With r2SCAN+rVV10, we obtain for Sn₃Se₂S₂ in C2/m, #12 a centre of gravity of the occupied S 3p states with respect to the top of the valence band of -2.92 eV. With r²SCAN, we obtain for Hf₂Ir₅Sn in Pbam, #55 a plasma frequency of 2.56 eV, an RMS Fermi velocity of 3.43 ×10⁵ m/s, a λ × ρ0 of 27.5 ×10⁻¹⁶ Ω m², a ħω_p,min of 1.84 eV, a largest intraband plasma frequency of 3.06 eV and a ρ × λ (best axis) of 19.9 ×10⁻¹⁶ Ω m². Calculations on La3O3Se in R-3 with r²SCAN yield a C11 of 143 GPa, a C12 of 65.8 GPa, a C13 of 52.8 GPa, a C33 of 130 GPa, a C44 of 48.9 GPa and a C14 of 0.1 GPa. With r2SCAN shifted to the HSE06 gap, we obtain for K(HF)(H₂PO₄) in P2₁/c, #14 a photon energy hν at the 1 per micron onset of direct absorption of 8.52 eV, a theoretical onset energy in excess of the band gap Eg of 0.81 eV, a photon energy hν at the 10 per micron onset of direct absorption of 9.53 eV, a linear absorption coefficient (direct transitions, 589 nm) of 0.00 per μm and an ideal solar cell efficiency for a 0.5 μm thick absorber with direct absorption only of 0.0 %.